According to HSE06 on r2SCAN+rVV10 geometries, sphalerite-structure GaN:(Ca,Zr) with 16.7 at.% Ca and 16.7 at.% Zr relative to all cations (stress-free, one quasi-random Ga32Ca8Zr8N48 cell) (remark: this method missed its lab check) has a calculated band gap (counting any defect levels) of 2.7 eV.

According to HSE06 on r2SCAN+rVV10 geometries, wurtzite-type AlN with zinc substituted on 6.25% and tungsten on 2.08% of the cation sites (stress-free, one quasi-random Al44Zn3WN48 cell) (remark: this method missed its lab check) has a calculated band gap (counting any defect levels) of 2.8 eV.

At the LDA level, antipolar o-Hf0.5Zr0.5O2 (Pbca) with Ti substituted at 6.25% of the cation sites (clamped to the polar phase's (111) plane at -3% biaxial strain, in its own lowest orientation, one quasi-random Hf15Zr15Ti2O64 cell) (remark: not checked against measurements) shows a calculated band gap (counting any defect levels) of 3.2 eV.

At the HSE06 on r2SCAN+rVV10 geometries level, polar Pca2₁ ZrO2 with cation-site La and anion-site F fractions of 12.5% and 6.25% respectively (stress-free, one quasi-random Zr28La4O60F4 cell) (remark: not checked against measurements) shows a calculated band gap (counting any defect levels) of 5.5 eV.

At the PBEsol level, a (100)-oriented TiO2/SiO2 superlattice in the rutile structure (7 and 1 cation planes in turn, stress-free, space group P2/m) (remark: not checked against measurements) shows a calculated band gap of 1.7 eV.

At the r2SCAN+rVV10 level, wurtzite Al0.67Sc0.33N containing 16.7 at.% indium relative to total cations (stress-free, one quasi-random Al24Sc16In8N48 cell) (remark: the same calculation in HSE06 missed its lab check) shows a calculated band gap (counting any defect levels) of 3.2 eV.

At the HSE06 on r2SCAN+rVV10 geometries level, Ruddlesden-Popper Sr3Ti2O7 with 1 K for Sr and 1 Ta for Ti in 2 formula units (lowest arrangement found, stress-free, space group Amm2) (remark: not checked against measurements) shows a calculated band gap of 3.5 eV.

According to HSE06 on r2SCAN+rVV10 geometries, polar orthorhombic (Pca21) HfO2 with B on 12.5% of the cation sites and compensating vacancies on 3.12% of the O sites (stress-free, one quasi-random Hf28B4O62 cell, uniform polarization reversal through the tetragonal structure) (remark: the tetragonal structure is no minimum here, so the path may pass by others) has a calculated band gap (at the transition state) of 5.8 eV.

According to HSE06, wurtzite ZnO containing 8.33 at.% calcium relative to total cations (stress-free, one quasi-random Zn44Ca4O48 cell) (remark: this method missed its lab check) has a calculated band gap (counting any defect levels) of 2.7 eV.

According to HSE06 on r2SCAN+rVV10 geometries, Nd-doped layered hexagonal AlN (33.3% of cation sites, layers held flat) (stress-free, one quasi-random Al32Nd16N48 cell) (remark: this method missed its lab check; 4f levels left out) has a calculated band gap (counting any defect levels) of 2.2 eV.

At the r2SCAN+rVV10 level, wurtzite ZnO with Be on 41.7% of the cation sites (stress-free, one quasi-random Zn28Be20O48 cell) (remark: the same calculation in HSE06 missed its lab check) shows a calculated band gap (counting any defect levels) of 2.7 eV.

According to HSE06 on r2SCAN+rVV10 geometries, anatase TiO2 co-doped with 1 Y on Ti and 1 F on O sites per 8 formula units (lowest arrangement found, stress-free, space group Cm) (remark: not checked against measurements; functionals give different space groups) has a calculated band gap of 3.6 eV.

At the r2SCAN+rVV10 level, In-substituted Al0.75Sc0.25N in the rocksalt structure (In cation-site fraction 8.33%) (stress-free, one quasi-random Al32Sc12In4N48 cell) (remark: the same calculation in HSE06 missed its lab check) shows a calculated band gap (counting any defect levels) of 2.3 eV.

At the r2SCAN+rVV10 level, the P21/c monoclinic phase of Hf0.5Zr0.5O2 with Ca dopants at 3.12% of cation sites and charge-neutralizing O vacancies at 1.56% of sites (stress-free, one quasi-random Zr16Hf15CaO63 cell) (remark: not checked against measurements) shows a calculated band gap (counting any defect levels) of 4.2 eV.

At the HSE06 on r2SCAN+rVV10 geometries level, the P21/c monoclinic phase of HfO2 with Be dopants at 3.12% of cation sites and charge-neutralizing O vacancies at 1.56% of sites (clamped to the polar phase's (001) plane at 0% biaxial strain, in its own lowest orientation, one quasi-random Hf31BeO63 cell) (remark: not checked against measurements) shows a calculated band gap (counting any defect levels) of 5.3 eV.

According to HSE06 on r2SCAN+rVV10 geometries, monoclinic (P21/c) Hf0.5Zr0.5O2 with Y on 6.25% of the cation sites and compensating vacancies on 1.56% of the O sites (clamped to the polar phase's (001) plane at -1% biaxial strain, in its own lowest orientation, one quasi-random Hf15Zr15Y2O63 cell) (remark: not checked against measurements) has a calculated band gap (counting any defect levels) of 5.3 eV.

According to HSE06 on r2SCAN+rVV10 geometries, polar orthorhombic (Pca21) Hf0.5Zr0.5O2 with Zn on 3.12% of the cation sites and compensating vacancies on 1.56% of the O sites ((001) film at 0% biaxial strain, one quasi-random Zr16Hf15ZnO63 cell) (remark: not checked against measurements) has a calculated band gap (counting any defect levels) of 5.1 eV.

At the LDA level, monoclinic (P21/c) ZrO2 with Sn on 12.5% of the cation sites (stress-free, one quasi-random Zr28Sn4O64 cell) (remark: not checked against measurements) shows a calculated band gap (counting any defect levels) of 3.4 eV.

At the HSE06 level, monoclinic (P21/c) HfO2 with Zr on 50% of the cation sites, with the dopants filling adjacent cation planes in turn, normal to the polar phase's c axis (stress-free, Hf16Zr16O64 cell) shows a calculated band gap (counting any defect levels) of 5.4 eV.

At the r2SCAN+rVV10 level, antipolar orthorhombic (Pbca) Hf0.5Zr0.5O2 with Gd on 6.25% of the cation sites and compensating vacancies on 1.56% of the O sites (clamped to the polar phase's (001) plane at -3% biaxial strain, in its own lowest orientation, one quasi-random Hf15Zr15Gd2O63 cell) (remark: not checked against measurements; 4f levels left out) shows a calculated band gap (counting any defect levels) of 3.9 eV.

According to HSE06 on r2SCAN+rVV10 geometries, an (110)-oriented 180° domain boundary in polar orthorhombic ZrO2, space group Pca2_1 (with the tetragonal pattern reversed and the polar layers in register) (remark: not checked against measurements) has a calculated band gap (of a single domain, on the supercell's k-mesh) of 5.6 eV, a calculated band gap (with the walls, on the supercell's k-mesh) of 5.6 eV, a valence band edge relative to a single domain's of -0.02 eV and a conduction band edge relative to a single domain's of -0.04 eV.

According to HSE06 on r2SCAN+rVV10 geometries, zinc-doped o-HfO2 (Pbcn), dopant content 9.38% of cation sites, compensating oxygen-vacancy content 4.69% of oxygen sites (stress-free, one quasi-random Hf29Zn3O61 cell) (remark: not checked against measurements) has a calculated band gap (counting any defect levels) of 5.0 eV.

According to r2SCAN+rVV10, rock salt Al0.67Sc0.33N with Mg on 8.33% of the cation sites and Hf on 8.33% of the cation sites (stress-free, one quasi-random Al24Sc16Hf4Mg4N48 cell) (remark: the same calculation in HSE06 missed its lab check) has a calculated band gap (counting any defect levels) of 1.3 eV.

According to HSE06 on r2SCAN+rVV10 geometries, the 180° domain wall parallel to (21-30) in ZnSe (wurtzite, P6_3mc) (an IDB* with a kink every 2½ cells, whose step moves those kinks, at -3% biaxial strain across the polar axis) (remark: not checked against measurements; small changes of the gap are unreliable) has a calculated band gap (of a single domain, on the supercell's k-mesh) of 2.4 eV, a calculated band gap (with the walls, on the supercell's k-mesh) of 2.4 eV, a valence band edge relative to a single domain's of -0.01 eV and a conduction band edge relative to a single domain's of 0.06 eV.